formula & symmetry & case & functional & remark & result \\
\hline
diamond cubic elemental silicon & Fd3̄m, cubic & substitutional C dopant adjacent to a substitutional Te dopant, charge +1, spin 1/2, about C3v symmetry, nucleus: Si with 4 Si at 2.36 Å, 9.24 Å from the atom with the most spin, mean of 3 alike & HSE06 & sensitive to the k-mesh & ∫(ρ↑ − ρ↓) dV over the atom's Voronoi cell 0.003 electrons; PAW-sphere s spin population of the atom 0.001 electrons; PAW-sphere p spin population of the atom 0.001 electrons \\
sinoite (disilicon dinitride oxide) & - & Cr on the Si site, charge -1, spin 3/2, about C1 symmetry, nucleus: Si with 1 O at 1.62 Å and 3 N at 1.66 to 1.74 Å, 3.02 Å from the atom with the most spin & PBEsol on HSE06 geometries & - & ∫(ρ↑ − ρ↓) dV over the atom's Voronoi cell 0.016 electrons \\
monoclinic hafnium dioxide & - & La on the Hf site adjacent to Li in an interstitial position, charge +1, spin 1/2, about C1 symmetry, nucleus: Hf with 7 O at 1.99 to 2.26 Å, 2.23 Å from the atom with the most spin & r2SCAN on HSE06 geometries & - & ∫(ρ↑ − ρ↓) dV over the atom's Voronoi cell -0.012 electrons \\
cubic diamond (carbon) & - & substitutional Cr dopant, charge -1, spin 1/2, about D2d symmetry, nucleus: Cr with 12 C at 1.78 to 2.57 Å, part of the defect and with the most spin & PBEsol on HSE06 geometries & - & ∫(ρ↑ − ρ↓) dV over the atom's Voronoi cell 0.911 electrons \\
wurtzite gallium(III) nitride & P6₃mc, hexagonal & As on the N site adjacent to P on the N site, charge +1, spin 1/2, about C1 symmetry, nucleus: P with 4 Ga at 2.23 to 2.28 Å, part of the defect, 3.0 Å from the atom with the most spin & DD-PBE0 on HSE06 geometries & - & ∫(ρ↑ − ρ↓) dV over the atom's Voronoi cell 0.247 electrons \\
ZB indium(III) phosphide & - & Mg on the In site adjacent to antisite P on the In sublattice, charge 0, spin 1/2, about C1 symmetry, nucleus: P with 1 P at 2.27 Å and 3 In at 2.61 to 2.65 Å, 4.05 Å from the atom with the most spin & r2SCAN on HSE06 geometries & - & ∫(ρ↑ − ρ↓) dV over the atom's Voronoi cell 0.079 electrons \\
zircon-type hafnium orthosilicate & - & B on the Si site adjacent to antisite Si on the Hf sublattice, charge -2, spin 1/2, about Cs symmetry, nucleus: Si with 3 O at 1.75 to 1.80 Å, part of the defect and with the most spin & DD-PBE0 on HSE06 geometries & - & ∫(ρ↑ − ρ↓) dV over the atom's Voronoi cell 0.608 electrons \\
baddeleyite (zirconium oxide) & - & Cl on the O site adjacent to an O vacancy defect, charge 0, spin 1/2, on the O site with 3 Zr at a mean 2.09 Å and the O site with 3 Zr at a mean 2.09 Å, about C1 symmetry, nucleus: Zr with 6 O at 2.03 to 2.32 Å and 1 Cl at 2.47 Å, 4.59 Å from the atom with the most spin & r2SCAN on HSE06 geometries & - & ∫(ρ↑ − ρ↓) dV over the atom's Voronoi cell 0.008 electrons \\
wurtzite ZnO & P63mc & Cu on Zn's site next to Mg on Zn's site, charge +1, spin 1, about C1 symmetry, nucleus: Cu with 4 O at 1.89 to 1.90 Å, part of the defect and with the most spin & r2SCAN on HSE06 geometries & - & ∫(ρ↑ − ρ↓) dV over the atom's Voronoi cell 0.903 electrons \\
zirconium orthosilicate & I4₁/amd, tetragonal & P on the Si site adjacent to H in an interstitial position, charge -1, spin 1/2, about C1 symmetry, nucleus: Si with 4 O at 1.62 to 1.63 Å, 3.01 Å from the atom with the most spin & r2SCAN on HSE06 geometries & this charge is never the stable one & ∫(ρ↑ − ρ↓) dV over the atom's Voronoi cell 0.001 electrons \\
beta-Ga2O3 & C2/m & Ca on Ga's site, charge +1, spin 1, on the Ga site with 6 O at a mean 2.00 Å, about C1 symmetry, nucleus: Ga with 4 O at 1.81 to 1.88 Å, 3.59 Å from the atom with the most spin & PBEsol on HSE06 geometries & - & ∫(ρ↑ − ρ↓) dV over the atom's Voronoi cell -0.002 electrons \\
rutile stannic oxide & - & Y on the Sn site, charge 0, spin 1/2, about Cs symmetry, nucleus: Sn with 6 O at 2.06 to 2.08 Å, 4.74 Å from the atom with the most spin, mean of 2 alike & DD-PBE0 on HSE06 geometries & - & ∫(ρ↑ − ρ↓) dV over the atom's Voronoi cell 0.000 electrons \\
diamond-cubic germanium & - & P-vacancy complex, at the measured lattice, charge -2, spin 1/2, about Cs symmetry, nucleus: Ge with 4 Ge at 2.45 to 2.46 Å, 4.29 Å from the atom with the most spin, mean of 2 alike & DD-PBE0 on HSE06 geometries & probably depends on the cell's size; sensitive to the k-mesh & ∫(ρ↑ − ρ↓) dV over the atom's Voronoi cell 0.019 electrons \\
rutile titania & - & Ni on the Ti site, charge +2, spin 1, about Cs symmetry, nucleus: Ni with 6 O at 1.85 to 1.87 Å, part of the defect, 1.86 Å from the atom with the most spin & PBEsol on HSE06 geometries & a lower, rearranged state exists; the ground state is unsure; not a gapped ground state in this method & ∫(ρ↑ − ρ↓) dV over the atom's Voronoi cell 0.131 electrons \\
4H-SiC & P63mc & Mg on Si's site next to P on C's site, 4H polytype, charge +1, spin 1, on the quasi-cubic site of C and the quasi-cubic site of Si, about Cs symmetry, nucleus: P with 3 Si at 2.14 to 2.16 Å and 1 Mg at 2.36 Å, part of the defect, 3.19 Å from the atom with the most spin & HSE06 & - & ∫(ρ↑ − ρ↓) dV over the atom's Voronoi cell 0.137 electrons; PAW-sphere s spin population of the atom 0.014 electrons; PAW-sphere p spin population of the atom 0.085 electrons; atomic d spin population ρd (PAW sphere) 0.003 electrons \\
zinc-blende SiGe & F4̄3m, cubic & Co on the Si site, an ordered alloy, charge -2, spin 3/2, about Td symmetry, nucleus: Si with 4 Ge at 2.39 to 2.40 Å, 7.86 Å from the atom with the most spin, mean of 12 alike & HSE06 & - & ∫(ρ↑ − ρ↓) dV over the atom's Voronoi cell 0.005 electrons; PAW-sphere s spin population of the atom 0.001 electrons; PAW-sphere p spin population of the atom 0.002 electrons \\
bixbyite indium sesquioxide & - & Ag on the In site, charge -1, spin 1/2, on the In site with 6 O at a mean 2.19 Å, about C2 symmetry, nucleus: Ag with 6 O at 2.12 to 2.52 Å, part of the defect and with the most spin & DD-PBE0 on HSE06 geometries & - & ∫(ρ↑ − ρ↓) dV over the atom's Voronoi cell 0.508 electrons \\
hafnium zirconate & Pc, monoclinic & La on the Zr site adjacent to W on the Hf site, polar orthorhombic phase, Hf and Zr in alternate (001) planes, charge -1, spin 1, about C1 symmetry, nucleus: Hf with 7 O at 2.02 to 2.26 Å, 3.47 Å from the atom with the most spin & PBEsol on HSE06 geometries & - & ∫(ρ↑ − ρ↓) dV over the atom's Voronoi cell 0.005 electrons \\
tetragonal strontium titanium oxide & I4/mcm, tetragonal & Ru on the Ti site, charge -1, spin 1/2, about C4h symmetry, nucleus: Ti with 6 O at 1.90 to 1.99 Å, 3.88 Å from the atom with the most spin, mean of 4 alike & HSE06 & some of the distortion may be the host's own & ∫(ρ↑ − ρ↓) dV over the atom's Voronoi cell 0.003 electrons; atomic d spin population ρd (PAW sphere) 0.003 electrons \\
alpha-quartz silicon dioxide & P3₂21, trigonal & Hf on the Si site adjacent to Mg on the Si site, charge -1, spin 1/2, about C1 symmetry, nucleus: Si with 4 O at 1.61 to 1.65 Å, 4.15 Å from the atom with the most spin & PBEsol on HSE06 geometries & HSE06, which gave the structure, may spread the hole too far & ∫(ρ↑ − ρ↓) dV over the atom's Voronoi cell 0.000 electrons \\
wurtzite AlN & P63mc & Y on Al's site next to a vacancy of N, charge 0, spin 1/2, about Cs symmetry, nucleus: N with 4 Al at 1.87 to 1.90 Å, 3.68 Å from the atom with the most spin, mean of 2 alike & r2SCAN on HSE06 geometries & - & ∫(ρ↑ − ρ↓) dV over the atom's Voronoi cell 0.045 electrons \\
hexagonal lanthanum(III) oxide & P3̄m1, trigonal & Ge on the La site adjacent to a La vacancy defect, charge -1, spin 1/2, about C1 symmetry, nucleus: La with 7 O at 2.28 to 2.88 Å, 2.88 Å from the atom with the most spin & DD-PBE0 on HSE06 geometries & this charge is never the stable one & ∫(ρ↑ − ρ↓) dV over the atom's Voronoi cell -0.004 electrons \\
zinc-blende gallium(III) phosphide & - & Cu on the Ga site, charge -1, spin 1/2, about C1 symmetry, nucleus: P with 4 Ga at 2.36 to 2.38 Å, 5.89 Å from the atom with the most spin, mean of 2 alike & HSE06 & - & ∫(ρ↑ − ρ↓) dV over the atom's Voronoi cell 0.025 electrons; PAW-sphere s spin population of the atom 0.001 electrons; PAW-sphere p spin population of the atom 0.015 electrons \\
zinc-blende gallium(III) arsenide & - & Mg on the Ga site adjacent to an As vacancy defect, charge +1, spin 1/2, about C3v symmetry, nucleus: Ga with 4 As at 2.46 to 2.48 Å, 3.82 Å from the atom with the most spin, mean of 6 alike & HSE06 & this charge is never the stable one; not fully relaxed & ∫(ρ↑ − ρ↓) dV over the atom's Voronoi cell 0.008 electrons; PAW-sphere s spin population of the atom 0.002 electrons; PAW-sphere p spin population of the atom 0.003 electrons; atomic d spin population ρd (PAW sphere) 0.001 electrons \\